Calculated properties

Task: estimate the r2SCAN+rVV10 shifted to the HSE06 gap result for C11H7N in P2_1, #4.
Answer: absorption threshold for vertical transitions at α = 1 μm⁻¹ 3.43 eV, calculated excess of the optical onset over the energy gap 0.09 eV, absorption threshold for vertical transitions at α = 10 μm⁻¹ 3.44 eV, direct optical absorption coefficient α at λ = 589 nm 0.00 per μm and ideal solar conversion efficiency of a 0.5 micron thick PV cell without phonon-assisted absorption 1.5 %

Task: estimate the r2SCAN shifted to the HSE06 gap result for Cs8Ta6O19 in I4/m.
Answer: absorption threshold for vertical transitions at α = 1 μm⁻¹ 5.50 eV, calculated excess of the optical onset over the energy gap 0.47 eV, absorption threshold for vertical transitions at α = 10 μm⁻¹ 5.62 eV, direct optical absorption coefficient α at λ = 589 nm 0.00 per μm and ideal solar conversion efficiency of a 0.5 micron thick PV cell without phonon-assisted absorption 0.0 %

Task: estimate the r2SCAN shifted to the HSE06 gap result for KZn2(HPO4)(PO4) in P-1, #2.
Answer: absorption threshold for vertical transitions at α = 1 μm⁻¹ 6.87 eV, calculated excess of the optical onset over the energy gap 0.84 eV, absorption threshold for vertical transitions at α = 10 μm⁻¹ 7.50 eV, direct optical absorption coefficient α at λ = 589 nm 0.00 per μm and ideal solar conversion efficiency of a 0.5 micron thick PV cell without phonon-assisted absorption 0.0 %

Task: estimate the r2SCAN shifted to the HSE06 gap result for LiInSnO4 in Imma, #74.
Answer: absorption threshold for vertical transitions at α = 1 μm⁻¹ 4.57 eV, calculated excess of the optical onset over the energy gap 0.69 eV, absorption threshold for vertical transitions at α = 10 μm⁻¹ 5.00 eV, direct optical absorption coefficient α at λ = 589 nm 0.00 per μm and ideal solar conversion efficiency of a 0.5 micron thick PV cell without phonon-assisted absorption 0.0 %

Q: What does r2SCAN shifted to the HSE06 gap give for Mg3Al7Si4O22 in Amm2?
A: The absorption threshold for vertical transitions at α = 1 μm⁻¹ is 5.35 eV, the calculated excess of the optical onset over the energy gap is 2.22 eV, the absorption threshold for vertical transitions at α = 10 μm⁻¹ is 8.74 eV, the direct optical absorption coefficient α at λ = 589 nm is 0.00 per μm and the ideal solar conversion efficiency of a 0.5 micron thick PV cell without phonon-assisted absorption is 0.2 %.

Task: estimate the r2SCAN+rVV10 shifted to the HSE06 gap result for ZnBr2 in I41/acd.
Answer: absorption threshold for vertical transitions at α = 1 μm⁻¹ 4.54 eV, calculated excess of the optical onset over the energy gap 0.02 eV, absorption threshold for vertical transitions at α = 10 μm⁻¹ 5.32 eV, direct optical absorption coefficient α at λ = 589 nm 0.00 per μm and ideal solar conversion efficiency of a 0.5 micron thick PV cell without phonon-assisted absorption 0.0 %

Q: What does r2SCAN+rVV10 shifted to the HSE06 gap give for NaTlBa2Br6 in R3, #146?
A: The absorption threshold for vertical transitions at α = 1 μm⁻¹ is 4.91 eV, the calculated excess of the optical onset over the energy gap is 0.01 eV, the absorption threshold for vertical transitions at α = 10 μm⁻¹ is 5.22 eV, the direct optical absorption coefficient α at λ = 589 nm is 0.00 per μm and the ideal solar conversion efficiency of a 0.5 micron thick PV cell without phonon-assisted absorption is 0.0 %.

Task: estimate the r2SCAN+U+rVV10 shifted to the HSE06 gap result for CoInCl6 in C2, #5.
Answer: absorption threshold for vertical transitions at α = 1 μm⁻¹ 3.66 eV, calculated excess of the optical onset over the energy gap 0.21 eV, absorption threshold for vertical transitions at α = 10 μm⁻¹ 3.77 eV, direct optical absorption coefficient α at λ = 589 nm 0.00 per μm and ideal solar conversion efficiency of a 0.5 micron thick PV cell without phonon-assisted absorption 0.7 %

Q: What does r2SCAN shifted to the HSE06 gap give for NaHfO(PO4) in C2/c, #15?
A: The absorption threshold for vertical transitions at α = 1 μm⁻¹ is 6.72 eV, the calculated excess of the optical onset over the energy gap is 0.34 eV, the absorption threshold for vertical transitions at α = 10 μm⁻¹ is 6.90 eV, the direct optical absorption coefficient α at λ = 589 nm is 0.00 per μm and the ideal solar conversion efficiency of a 0.5 micron thick PV cell without phonon-assisted absorption is 0.0 %.

Task: estimate the r2SCAN shifted to the HSE06 gap result for LiEuP4O12 in C2/c.
Answer: absorption threshold for vertical transitions at α = 1 μm⁻¹ 3.71 eV, calculated excess of the optical onset over the energy gap 0.03 eV, absorption threshold for vertical transitions at α = 10 μm⁻¹ 10.08 eV, direct optical absorption coefficient α at λ = 589 nm 0.00 per μm and ideal solar conversion efficiency of a 0.5 micron thick PV cell without phonon-assisted absorption 0.5 %

Q: What does r2SCAN shifted to the HSE06 gap + spin-orbit coupling give for RbTl3Cl4 in Cmmm, #65?
A: The absorption threshold for vertical transitions at α = 1 μm⁻¹ is 3.14 eV, the calculated excess of the optical onset over the energy gap is 0.04 eV, the absorption threshold for vertical transitions at α = 10 μm⁻¹ is 4.06 eV, the direct optical absorption coefficient α at λ = 589 nm is 0.00 per μm and the ideal solar conversion efficiency of a 0.5 micron thick PV cell without phonon-assisted absorption is 3.1 %.

Task: estimate the r2SCAN shifted to the HSE06 gap result for NaLaNb4O12 in I4/mmm, #139.
Answer: absorption threshold for vertical transitions at α = 1 μm⁻¹ 3.55 eV, calculated excess of the optical onset over the energy gap 0.72 eV, absorption threshold for vertical transitions at α = 10 μm⁻¹ 4.26 eV, direct optical absorption coefficient α at λ = 589 nm 0.00 per μm and ideal solar conversion efficiency of a 0.5 micron thick PV cell without phonon-assisted absorption 1.1 %

Q: What does r2SCAN+rVV10 shifted to the HSE06 gap give for C11H8Br2 in P-1?
A: The absorption threshold for vertical transitions at α = 1 μm⁻¹ is 3.28 eV, the calculated excess of the optical onset over the energy gap is 0.11 eV, the absorption threshold for vertical transitions at α = 10 μm⁻¹ is 3.61 eV, the direct optical absorption coefficient α at λ = 589 nm is 0.00 per μm and the ideal solar conversion efficiency of a 0.5 micron thick PV cell without phonon-assisted absorption is 2.2 %.

Task: estimate the r2SCAN shifted to the HSE06 gap result for Rb6CaO4 in P63mc.
Answer: absorption threshold for vertical transitions at α = 1 μm⁻¹ 3.31 eV, calculated excess of the optical onset over the energy gap 0.48 eV, absorption threshold for vertical transitions at α = 10 μm⁻¹ 3.73 eV, direct optical absorption coefficient α at λ = 589 nm 0.00 per μm and ideal solar conversion efficiency of a 0.5 micron thick PV cell without phonon-assisted absorption 2.0 %

Q: What does r2SCAN shifted to the HSE06 gap give for LaY3V4O16 in C222, #21?
A: The absorption threshold for vertical transitions at α = 1 μm⁻¹ is 4.83 eV, the calculated excess of the optical onset over the energy gap is 0.32 eV, the absorption threshold for vertical transitions at α = 10 μm⁻¹ is 5.22 eV, the direct optical absorption coefficient α at λ = 589 nm is 0.00 per μm and the ideal solar conversion efficiency of a 0.5 micron thick PV cell without phonon-assisted absorption is 0.0 %.

Q: What does r2SCAN+U+rVV10 shifted to the HSE06 gap give for sinkankasite (MnAl(HPO4)2(OH)·6H2O)?
A: The absorption threshold for vertical transitions at α = 1 μm⁻¹ is 7.31 eV, the calculated excess of the optical onset over the energy gap is 1.88 eV, the absorption threshold for vertical transitions at α = 10 μm⁻¹ is 8.64 eV, the direct optical absorption coefficient α at λ = 589 nm is 0.00 per μm and the ideal solar conversion efficiency of a 0.5 micron thick PV cell without phonon-assisted absorption is 0.0 %.

Task: estimate the r2SCAN+rVV10 shifted to the HSE06 gap result for Cs2ReBr5Cl in I4mm, #107.
Answer: absorption threshold for vertical transitions at α = 1 μm⁻¹ 3.07 eV, calculated excess of the optical onset over the energy gap 0.27 eV, absorption threshold for vertical transitions at α = 10 μm⁻¹ 3.13 eV, direct optical absorption coefficient α at λ = 589 nm 0.00 per μm and ideal solar conversion efficiency of a 0.5 micron thick PV cell without phonon-assisted absorption 2.5 %

Task: estimate the r2SCAN shifted to the HSE06 gap result for CsMgPO4 in P21/c.
Answer: absorption threshold for vertical transitions at α = 1 μm⁻¹ 7.89 eV, calculated excess of the optical onset over the energy gap 1.46 eV, absorption threshold for vertical transitions at α = 10 μm⁻¹ 8.20 eV, direct optical absorption coefficient α at λ = 589 nm 0.00 per μm and ideal solar conversion efficiency of a 0.5 micron thick PV cell without phonon-assisted absorption 0.0 %

Q: What does r2SCAN shifted to the HSE06 gap give for double perovskite Sr2ScSbO6 in P2_1/c, #14?
A: The absorption threshold for vertical transitions at α = 1 μm⁻¹ is 6.35 eV, the calculated excess of the optical onset over the energy gap is 0.65 eV, the absorption threshold for vertical transitions at α = 10 μm⁻¹ is 6.65 eV, the direct optical absorption coefficient α at λ = 589 nm is 0.00 per μm and the ideal solar conversion efficiency of a 0.5 micron thick PV cell without phonon-assisted absorption is 0.0 %.

Q: What does r2SCAN+rVV10 shifted to the HSE06 gap give for C11H12F2O4 in C2, #5?
A: The absorption threshold for vertical transitions at α = 1 μm⁻¹ is 5.15 eV, the calculated excess of the optical onset over the energy gap is 0.19 eV, the absorption threshold for vertical transitions at α = 10 μm⁻¹ is 5.19 eV, the direct optical absorption coefficient α at λ = 589 nm is 0.00 per μm and the ideal solar conversion efficiency of a 0.5 micron thick PV cell without phonon-assisted absorption is 0.0 %.

Q: What does r2SCAN shifted to the HSE06 gap + spin-orbit coupling give for BiP5O14 in Pnma?
A: The absorption threshold for vertical transitions at α = 1 μm⁻¹ is 5.91 eV, the calculated excess of the optical onset over the energy gap is 0.02 eV, the absorption threshold for vertical transitions at α = 10 μm⁻¹ is 5.91 eV, the direct optical absorption coefficient α at λ = 589 nm is 0.00 per μm and the ideal solar conversion efficiency of a 0.5 micron thick PV cell without phonon-assisted absorption is 0.0 %.

Q: What does r2SCAN+rVV10 shifted to the HSE06 gap give for C16H13ClO3S in P-1, #2?
A: The absorption threshold for vertical transitions at α = 1 μm⁻¹ is 3.99 eV, the calculated excess of the optical onset over the energy gap is 0.04 eV, the absorption threshold for vertical transitions at α = 10 μm⁻¹ is 4.21 eV, the direct optical absorption coefficient α at λ = 589 nm is 0.00 per μm and the ideal solar conversion efficiency of a 0.5 micron thick PV cell without phonon-assisted absorption is 0.0 %.

Task: estimate the r2SCAN shifted to the HSE06 gap result for La2SiO5 in C2/c, #15.
Answer: absorption threshold for vertical transitions at α = 1 μm⁻¹ 6.47 eV, calculated excess of the optical onset over the energy gap 0.19 eV, absorption threshold for vertical transitions at α = 10 μm⁻¹ 6.86 eV, direct optical absorption coefficient α at λ = 589 nm 0.00 per μm and ideal solar conversion efficiency of a 0.5 micron thick PV cell without phonon-assisted absorption 0.0 %

Task: estimate the r2SCAN+rVV10 shifted to the HSE06 gap result for NbP2NCl12 in C2/c, #15.
Answer: absorption threshold for vertical transitions at α = 1 μm⁻¹ 3.69 eV, calculated excess of the optical onset over the energy gap 0.11 eV, absorption threshold for vertical transitions at α = 10 μm⁻¹ 3.97 eV, direct optical absorption coefficient α at λ = 589 nm 0.00 per μm and ideal solar conversion efficiency of a 0.5 micron thick PV cell without phonon-assisted absorption 0.6 %

Q: What does r2SCAN shifted to the HSE06 gap give for PbHgCdF6 in P-31c?
A: The absorption threshold for vertical transitions at α = 1 μm⁻¹ is 4.42 eV, the calculated excess of the optical onset over the energy gap is 0.55 eV, the absorption threshold for vertical transitions at α = 10 μm⁻¹ is 4.55 eV, the direct optical absorption coefficient α at λ = 589 nm is 0.00 per μm and the ideal solar conversion efficiency of a 0.5 micron thick PV cell without phonon-assisted absorption is 0.0 %.

Task: estimate the r2SCAN+rVV10 shifted to the HSE06 gap result for Rb3InBr4 in I4/mmm, #139.
Answer: absorption threshold for vertical transitions at α = 1 μm⁻¹ 3.33 eV, calculated excess of the optical onset over the energy gap 0.03 eV, absorption threshold for vertical transitions at α = 10 μm⁻¹ 3.46 eV, direct optical absorption coefficient α at λ = 589 nm 0.00 per μm and ideal solar conversion efficiency of a 0.5 micron thick PV cell without phonon-assisted absorption 2.1 %

Task: estimate the r2SCAN+rVV10 shifted to the HSE06 gap result for CsK2BS3 in Pmmn, #59.
Answer: absorption threshold for vertical transitions at α = 1 μm⁻¹ 4.18 eV, calculated excess of the optical onset over the energy gap 0.64 eV, absorption threshold for vertical transitions at α = 10 μm⁻¹ 4.75 eV, direct optical absorption coefficient α at λ = 589 nm 0.00 per μm and ideal solar conversion efficiency of a 0.5 micron thick PV cell without phonon-assisted absorption 0.0 %

Q: What does r2SCAN shifted to the HSE06 gap give for Sr3La4O9 in Cc, #9?
A: The absorption threshold for vertical transitions at α = 1 μm⁻¹ is 5.55 eV, the calculated excess of the optical onset over the energy gap is 0.24 eV, the absorption threshold for vertical transitions at α = 10 μm⁻¹ is 5.87 eV, the direct optical absorption coefficient α at λ = 589 nm is 0.00 per μm and the ideal solar conversion efficiency of a 0.5 micron thick PV cell without phonon-assisted absorption is 0.0 %.

Task: estimate the r2SCAN shifted to the HSE06 gap result for LiCdBO3 in P-6, #174.
Answer: absorption threshold for vertical transitions at α = 1 μm⁻¹ 4.99 eV, calculated excess of the optical onset over the energy gap 1.10 eV, absorption threshold for vertical transitions at α = 10 μm⁻¹ 5.98 eV, direct optical absorption coefficient α at λ = 589 nm 0.00 per μm and ideal solar conversion efficiency of a 0.5 micron thick PV cell without phonon-assisted absorption 0.0 %

Task: estimate the r2SCAN shifted to the HSE06 gap result for Pb4LaSb3O13 in R3m, #160.
Answer: absorption threshold for vertical transitions at α = 1 μm⁻¹ 2.88 eV, calculated excess of the optical onset over the energy gap 0.33 eV, absorption threshold for vertical transitions at α = 10 μm⁻¹ 3.87 eV, direct optical absorption coefficient α at λ = 589 nm 0.00 per μm and ideal solar conversion efficiency of a 0.5 micron thick PV cell without phonon-assisted absorption 5.1 %

Task: estimate the r2SCAN+rVV10 shifted to the HSE06 gap result for FrInP2S7 in C2, #5.
Answer: absorption threshold for vertical transitions at α = 1 μm⁻¹ 3.37 eV, calculated excess of the optical onset over the energy gap 0.25 eV, absorption threshold for vertical transitions at α = 10 μm⁻¹ 3.58 eV, direct optical absorption coefficient α at λ = 589 nm 0.00 per μm and ideal solar conversion efficiency of a 0.5 micron thick PV cell without phonon-assisted absorption 2.3 %

Task: estimate the r2SCAN+rVV10 shifted to the HSE06 gap result for CdZn2Cl6 in C2/c, #15.
Answer: absorption threshold for vertical transitions at α = 1 μm⁻¹ 5.24 eV, calculated excess of the optical onset over the energy gap 0.11 eV, absorption threshold for vertical transitions at α = 10 μm⁻¹ 5.87 eV, direct optical absorption coefficient α at λ = 589 nm 0.00 per μm and ideal solar conversion efficiency of a 0.5 micron thick PV cell without phonon-assisted absorption 0.0 %